{"formula": "amorphous ternary oxide containing indium and zinc in a mole ratio of 2 to 1", "case": "O atom (bonded to 2 In and 2 Zn; 3.02 Å from the defect) at an O vacancy holding one H (charge +1; as H on metal; the missing O was bonded to 3 In; nearest metals In at 1.7 Å, In at 2.0 Å, In at 3.3 Å, Zn at 3.5 Å and In at 3.6 Å)", "xc": "HSE06 on r2SCAN geometries", "remark": "such values missed their lab check; a learned potential made the glass; includes a lasting rearrangement of the glass", "¹⁷O quadrupole coupling constant (C_Q) [MHz]": 2.75}
{"formula": "bond scission in adsorbed CH3F yielding CH3* + F* on the Ni/Si termination of NiSi(010) (Miller indices for b < a < c)", "xc": "rev-vdW-DF2", "remark": "this method missed its lab check; a structure isn't fully relaxed", "forward barrier E_a,fwd, referenced to the adsorbed reactant [eV]": 0.53, "transition-state energy referenced to the vapor-phase reactant [eV]": 0.33}
{"formula": "one In atom on free-standing pristine monolayer 1H-MoS2, at 2% biaxial tension", "xc": "r2SCAN+rVV10", "remark": "this method missed its lab check", "E_ads at the most favorable site, referenced to the isolated atom, positive for binding [eV]": 1.72, "relative energy of the permeation transition state (reference: isolated atom) [eV]": 3.86, "adsorption energy at the most stable site relative to bulk In, negative if more stable than the bulk [eV]": 0.92, "energy of the penetration transition state referenced to bulk In [eV]": 6.51}
{"formula": "a-In–Ga–Zn–O with cation ratio In:Ga:Zn = 1:1:4", "case": "O atom (bonded to 1 Ga and 3 Zn; 3.20 Å from the defect) at an O vacancy (charge +2; the missing O was bonded to 1 In, 1 Ga and 2 Zn; nearest metals Zn at 2.1 Å, Zn at 2.3 Å, Ga at 2.3 Å, In at 2.6 Å and Ga at 2.9 Å)", "xc": "LAK on r2SCAN geometries", "remark": "such values missed their lab check; a learned potential made the glass", "¹⁷O quadrupole coupling constant (C_Q) [MHz]": -2.63}
{"formula": "C dangling-bond centre (C adatom over second-layer C, three Si neighbours) near the SiO2 interface of polar-face 4H-SiC", "case": "0.5 Å into the amorphous SiO2 from interface 1, the Si face, (0001), of 4H-SiC against SiO2, total charge 0, reaction: C• + HF → C-F + H", "xc": "RPBE", "remark": "one path at one site in one model; an end point may not be fully relaxed; not checked against measurements", "reaction energy from isolated reactants to isolated products [eV]": 1.44}
{"formula": "amorphous Ga-Zn oxide (Ga:Zn = 5:1)", "case": "O atom (bonded to 2 Ga and 1 Zn; 3.24 Å from the defect) at an O vacancy holding one H (charge +1; as H on metal; the missing O was bonded to 3 Ga; nearest metals Ga at 1.7 Å, Ga at 2.7 Å, Ga at 2.8 Å, Ga at 3.1 Å and Ga at 3.4 Å)", "xc": "r2SCAN", "remark": "not checked against measurements; a learned potential made the glass; without the cell's charged background, about 0.2 eV higher per unit of positive charge; with the core hole its sign may differ", "O 1s binding energy shift without final-state effects, relative to the O average in the defect-free film [eV]": -0.02, "O 1s BE shift (initial state only, same atom, defective minus pristine) [eV]": 0.08}
{"formula": "beta-Ga2O3", "sg": "C2/m", "case": "Zn on Ga's site next to interstitial Li, charge +2, spin 1, on the Ga site with 4 O at a mean 1.84 Å, about Cs symmetry, nucleus: O with 3 Ga at 1.86 to 1.99 Å, 2.43 Å from the atom with the most spin, mean of 2 alike", "xc": "r2SCAN on HSE06 geometries", "remark": "in a test radical the isotropic part was over 25% off the all-electron value", "isotropic ¹⁷O HFCC [MHz]": -25.6, "¹⁷O anisotropic HFCC A_aniso (A∥ = A_iso + 2A_aniso) [MHz]": -17.3}
{"formula": "amorphous In-Ga oxide (In:Ga = 1:2)", "case": "O atom (bonded to 1 In and 2 Ga; to 2 In and 1 Ga without the defect; 1.63 Å from the defect) at an O vacancy with one H 3.4 Å away (charge +1; as H on metal; the missing O was bonded to 1 In and 3 Ga; the metals nearest to the vacant site are Ga at 1.8 Å, Ga at 2.0 Å, Ga at 2.2 Å, In at 2.7 Å and Ga at 3.3 Å)", "xc": "LAK on r2SCAN geometries", "remark": "such values missed their lab check; a learned potential made the glass", "¹⁷O quadrupole coupling constant (C_Q) [MHz]": 3.24}
{"formula": "a-In–Ga–Zn–O with cation ratio In:Ga:Zn = 1:2:1", "case": "O atom (bonded to 1 In and 2 Ga; to 2 In and 2 Ga without the defect; 3.38 Å from the defect) at an O vacancy holding one H (charge +1; as H on metal; the missing O was bonded to 1 In and 2 Ga; nearest metals Ga at 1.8 Å, Ga at 2.2 Å, In at 3.3 Å, In at 3.4 Å and Ga at 3.5 Å)", "xc": "r2SCAN", "remark": "not checked against measurements; a learned potential made the glass; without the cell's charged background, about 0.2 eV higher per unit of positive charge; with the core hole its sign may differ", "O 1s binding energy shift without final-state effects, relative to the O average in the defect-free film [eV]": 0.51, "O 1s BE shift (initial state only, same atom, defective minus pristine) [eV]": -0.16}
{"formula": "o-Hf0.5Zr0.5O2(100)/a-SiO2 heterostructure", "case": "O atom (bonded to 1 Si at 1.63 Å, 1 Zr at 2.15 Å and 1 Hf at 2.24 Å; 2.8 Å from the defect's centre; at the interface) at an O vacancy (charge -2; 0.4 Å into the orthorhombic Hf0.5Zr0.5O2 from the interface) in a stack", "xc": "PBEsol ΔSCF on HSE06 geometries", "remark": "atoms' shifts narrowly missed their lab check; one small model of the interface; the alloy is an ordered stand-in", "O 1s chemical shift relative to the same atom in the absence of the defect [eV]": -2.50, "O 1s core-level shift in the initial-state approximation, with respect to the same atom in the absence of the defect [eV]": -2.00, "contribution of final-state screening to the oxygen 1s XPS shift compared with the same atom without the defect [eV]": -0.50}
{"formula": "ZrB2", "sg": "P6/mmm", "case": "C hopping between interstitial positions, on the way C takes a site of B and pushes that atom out", "xc": "r2SCAN+rVV10 on rescaled r2SCAN geometries", "remark": "not checked against measurements", "E_m in the (001) plane (w/o ZPE) [eV]": 1.29, "energy barrier to diffusion parallel to the (001) plane with zero-point vibrational energy from r2SCAN [eV]": 1.24}
{"formula": "bare monoclinic HfO2(001)", "case": "N atom (bonded to 2 C and Hf) of intact adsorbed HfCp(NMe2)3, coverage 0.95 per nm²", "xc": "r2SCAN ΔSCF on r2SCAN+rVV10 geometries", "remark": "its lab check passed, but had no case like this; the surface is metastable, as it has a lower form; partly dissociated, with a bond stretched by over 18%; a bond of the surface opens", "N 1s binding energy (referenced to the vacuum level of the adsorbate-free surface, calibrated to one measured line) [eV]": 402.59}
{"formula": "amorphous In-Ga-Zn oxide (In:Ga:Zn = 10:1:1)", "case": "Ga atom (neighbours O at 1.83, 1.85 and 1.87 Å; H at 1.63 Å; nearest metal Ga at 2.98 Å; 1.63 Å from the defect) at an O vacancy holding one H (charge +1; as H on metal; the missing O was bonded to 2 Ga and 1 Zn; nearest metals Ga at 1.8 Å, Zn at 1.9 Å, Ga at 2.8 Å, Ga at 3.2 Å and In at 3.5 Å)", "xc": "r2SCAN", "remark": "not checked against measurements; a learned potential made the glass; without the cell's charged background, about 0.2 eV higher per unit of positive charge; with the core hole its sign may differ", "Ga 1s binding energy shift without final-state effects, relative to the Ga average in the defect-free film [eV]": 0.10, "Ga 1s BE shift (initial state only, same atom, defective minus pristine) [eV]": 0.17}
{"formula": "Hf substituting for one Si atom in the top layer of Si/Ti-terminated TiSi(210)", "case": "axes b < c < a", "xc": "BEEF-vdW on rescaled rev-vdW-DF2 geometries", "remark": "the same calculation in rev-vdW-DF2 missed its lab check on pure metals", "Hf-for-Si substitution energy vs. solid hafnium and silicon [eV]": 2.66, "impurity segregation energy, E(this site) − E(same site type 5.0 Å deep) [eV]": -0.83}
{"formula": "zero-bias junction of FE ZrO2(001) (Pca2_1) with N-terminated ZrN(111) on both sides", "case": "8 cation planes thick, rock-salt ZrN strained to fit the film, single domain, polarization counted from cubic fluorite", "xc": "RPBE on r2SCAN+rVV10 geometries", "remark": "the same calculation in r2SCAN+rVV10 missed its lab check; the electrode is strained by up to 6.2%; an electrode reconstructed; an interface reacted; includes any change in the interface's bonding", "electron barrier with polarization pointing away from the electrode minus that with it pointing toward the electrode [eV]": 0.58}
{"formula": "gaseous Pd(NH2)(hfac)", "case": "name: amido(hexafluoroacetylacetonato)palladium", "xc": "G0W0@ωB97X-D3(BJ)//ωB97X-D3(BJ)", "remark": "not checked against measurements", "binding energy of occupied level 31, counted from the highest, with levels of like energy grouped [eV]": 41.1}
{"formula": "amorphous In-Ga oxide (In:Ga = 1:1)", "case": "O atom (bonded to 2 In and 1 Ga; 3.56 Å from the defect) at an O vacancy (charge +2; the missing O was bonded to 4 In; nearest metals In at 2.1 Å, In at 2.2 Å, In at 2.2 Å, In at 2.2 Å and Ga at 3.4 Å)", "xc": "r2SCAN", "remark": "such values missed their lab check; a learned potential made the glass", "¹⁷O quadrupole coupling constant (C_Q) [MHz]": 6.22, "EFG tensor asymmetry": 0.79}
{"formula": "gaseous Nb(NMe2)4", "case": "name: tetrakis(dimethylamido)niobium", "xc": "G0W0@ωB97X-D3(BJ)//ωB97X-D3(BJ)", "remark": "not checked against measurements", "binding energy of occupied level 1, counted from the highest, with levels of like energy grouped [eV]": 5.8, "binding energy of occupied level 2, counted from the highest, with levels of like energy grouped [eV]": 7.7, "binding energy of occupied level 3, counted from the highest, with levels of like energy grouped [eV]": 8.0, "binding energy of occupied level 4, counted from the highest, with levels of like energy grouped [eV]": 9.1, "binding energy of occupied level 5, counted from the highest, with levels of like energy grouped [eV]": 10.9, "binding energy of occupied level 6, counted from the highest, with levels of like energy grouped [eV]": 11.4}
{"formula": "Sc-doped polar orthorhombic HfO2 (Pca2₁) with Sc on 6.25% of cation sites and charge-compensating vacancies on 1.56% of O sites", "case": "(001) film at +3% biaxial strain, one quasi-random Hf30Sc2O63 cell, uniform polarization reversal with oxygen crossing the cation planes, through Pbcm", "xc": "r2SCAN+rVV10", "mean anion displacement relative to the cations [Å]": 0.753, "mean effective charge of an anion over its switching displacement [e]": -2.11}
{"formula": "interstitial O near the a-Al2O3/a-InGa3Zn2O8 interface", "case": "1.9 Å into the amorphous InGa3Zn2O8 from interface 1, bonded to 2 Ga + 1 Zn at charge +1, bonded to 1 Ga + 1 In + 1 Zn at charge -2", "xc": "HSE06", "remark": "one site in one model; a metastable level; includes a wider rearrangement of the stack; the defect moves or rebonds away from this site; not converged with the cell's size; its depth differs with its charge; this method missed its lab check; includes rebonding", "vertical defect level above the valence band edge of amorphous InGa3Zn2O8, charge state -1 to -2 [eV]": 3.41, "energy gained by relaxing the defect in charge state -2 from the geometry of charge state -1 [eV]": 2.39, "ΔQ (-1/-2) [amu^½ Å]": 26.9}
{"formula": "a single Ti adatom on Ir(100)", "xc": "transition-state theory on r2SCAN+rVV10", "remark": "this method missed its lab check on barriers", "hopping rate per path in the easiest direction at 25 °C [s⁻¹]": 1.8e-05, "hopping rate per path in the easiest direction at 100 °C [s⁻¹]": 0.053, "hopping rate per path in the easiest direction at 250 °C [s⁻¹]": 480, "hopping rate per path in the easiest direction at 400 °C [s⁻¹]": 75000}
{"formula": "Zr(N(CH3)2)4 adsorbed on Al-terminated D023-ZrAl3(110)", "xc": "r2SCAN+rVV10//rev-vdW-DF2", "remark": "the same calculation in rev-vdW-DF2 missed its lab check", "E_ad (negative = bound) [eV]": -2.82, "formation energy w.r.t. Zr(s) + CH4(g) + NH3(g) + H2(g) [eV]": 3.94}
{"formula": "gas-phase dissociation Fe(acac)3 → Fe(acac)2 + acac", "case": "acac: acetylacetonato", "xc": "PBE0-D3(BJ)//ωB97X-D3(BJ)", "remark": "not checked against measurements", "D_0 [eV]": 2.08}
{"formula": "gaseous Bi(OtBu)", "case": "name: (tert-butoxo)bismuth", "xc": "binary-encounter-Bethe (BEB) theory on G0W0 levels//ωB97X-D3(BJ)", "remark": "not checked against measurements", "total ionization cross section at an incident electron energy of 8 eV [Å²]": 0.0684, "total ionization cross section at an incident electron energy of 10 eV [Å²]": 0.787, "total ionization cross section at an incident electron energy of 12 eV [Å²]": 1.78, "total ionization cross section at an incident electron energy of 15 eV [Å²]": 3.88, "total ionization cross section at an incident electron energy of 20 eV [Å²]": 8.07, "total ionization cross section at an incident electron energy of 30 eV [Å²]": 13.8}
{"formula": "anatase TiO2(001) fluorinated with 4.7 terminal F nm⁻², with 0.8 O nm⁻² each exchanged for 2 F", "case": "reaction O(surface) + F2(g) → 2 F(surface) + 1/2 O2(g), 1.28 nm² cell", "xc": "rev-vdW-DF2//r2SCAN+rVV10", "remark": "not checked against measurements; a rebuilt layer, which a real surface needn't reach", "coverage-averaged reaction energy, 0 → this coverage [eV]": -4.29}
{"formula": "HfO2 (polar orthorhombic, No. 29) doped with Ca and Nb on 6.25% and 12.5% of the cation sites respectively", "case": "stress-free, one quasi-random Hf26Nb4Ca2O64 cell, single domain, axis 1 the long one and 3 along the polarization as counted from fluorite", "xc": "HSE06", "remark": "not checked against measurements; linear only in small strains", "elastic stiffness constant C44 [GPa]": 87, "elastic stiffness constant C55 [GPa]": 74, "elastic stiffness constant C66 [GPa]": 116}
{"formula": "α-cristobalite SiO2(101) surface with a single-silanol density of 4.9 nm⁻²", "case": "reaction O-Co(EtCp)* + H2O → O-Co(OH)* + EtCpH (co-reactant's ligand exchange; following O-H* + Co(EtCp)2 → O-Co(EtCp)* + EtCpH; the grafted Co is bonded to one O and one OH of the surface), 1.63 nm² cell", "xc": "r2SCAN+rVV10", "remark": "this method missed its lab check on barriers; a spin crossing wasn't calculated", "E_TS relative to separated reactants [eV]": 0.18, "activation energy of the reverse reaction starting from the adsorbed products [eV]": 0.63}
{"formula": "aqueous-phase oxidation of Cd(OH)(H2O)2-SeH (a model cluster for CdSe) with Br2 at the Cd-Se bond", "case": "3 further explicit waters, etchant at 1 mol/L, multistep oxidation", "xc": "PBE0-D3(BJ)/SMD//B3LYP-D4", "remark": "this method missed its lab check; a structure keeps a stray imaginary mode; includes the metal's uptake of water; the metal may hold too few waters", "Gibbs energy of the first intermediate relative to the separated reactants, with the bond whole and no new group other than water on the metal, 25 °C [kJ mol⁻¹]": -59.7}
{"formula": "clean (111) surface of Cu2O", "case": "C atom (in C8H21N2Si; bonded to 3 H and C; one of 5 alike) of reacted SiH2(NHtBu)2 (split into C8H21N2Si (on Cu and O) and OH (with O from the slab, with no bond to the surface)), coverage 0.81 per nm²", "xc": "r2SCAN ΔSCF on r2SCAN+rVV10 geometries", "remark": "its lab check passed, but had no case like this; another termination may be more stable; the surface is metastable, as it has a lower form; includes a rearrangement of the slab; other products may be lower", "C 1s binding energy (referenced to the vacuum level of the adsorbate-free surface, calibrated to one measured line) [eV]": 289.76}
{"formula": "monoclinic As2Se3", "case": "Be-for-As substitution (Be_As), on the 4e site with 3 Se neighbours at a mean 2.42 Å", "xc": "HSE06", "shortest Be–Se bond length, q = +1 [Å]": 2.15, "beryllium displacement from the lattice site in the +1 charge state [Å]": 1.42, "shortest Be–Se bond length, q = -1 [Å]": 2.13, "beryllium displacement from the lattice site in the -1 charge state [Å]": 1.02}
{"formula": "AlN(0001), with three F for every four top Al atoms", "case": "O atom (bonded to H and C, and to Al of the surface; donating an H bond to F) of intact adsorbed acetylacetone (enol), coverage 1.00 per nm²", "xc": "r2SCAN+rVV10", "remark": "the slab has an unscreened polarization field; a bond of the surface opens", "interatomic distance between bonded O and H atoms [Å]": 1.03, "interatomic distance between bonded O and C atoms [Å]": 1.37, "bond length between adsorbate O and surface Al [Å]": 1.93, "H-bond distance between its own H and the accepting F atom [Å]": 1.46, "Δz above the uppermost heavy atom of the adsorbate-free surface [Å]": 0.1}
{"formula": "a-In–Ga–Zn–O with cation ratio In:Ga:Zn = 5:1:3", "case": "H atom (of a hydroxyl; nearest O at 0.990 and 1.67 Å; its O has Ga at 1.87 Å (which has 4 O), In at 2.18 Å (5 O)) at interstitial H (charge +1; as a hydroxyl; nearest metals In at 2.5 Å, Ga at 2.5 Å, Zn at 2.9 Å, In at 2.9 Å and In at 3.1 Å)", "xc": "r2SCAN", "remark": "such values missed their lab check, which had only other elements; a learned potential made the glass; includes a lasting rearrangement of the glass", "NQCC C_Q for ²H [MHz]": 0.220, "EFG tensor asymmetry": 0.04}